First-principles data

At the transition-state theory on rev-vdW-DF2//r2SCAN+rVV10 (no better than guessing on published processes) level, the initial uptake of tetrakis(dimethylamido)zirconium after the inhibitor butanethiol (100 Pa; a layer with a one-molecule gap in each cell wherever it stays) on clean copper (111) versus OH-terminated amorphous SiO2 (4.1 OH/nm²) (precursor pressure at the surface 10 Pa) (remark: this method missed its lab check on sticking probabilities; first steps on ideal surfaces, not a film's selectivity; one patch of a glass that a learned potential made; the slab has a lower form; this approach missed its lab check on selectivity; uptake on SiO2 may be too high) shows a log10 of the uptake rate ratio of Cu(111) to SiO2 at 150 °C of -33.9 and a log10 of the uptake rate ratio of Cu(111) to SiO2 at 250 °C of -29.0.